crystal	space group	case	theory	density of states within about 0.2 eV of the Fermi level [states/eV per atom]
TaTiPtSe6	Cm	at 0.5 GPa	vdW-DF-C09	0.538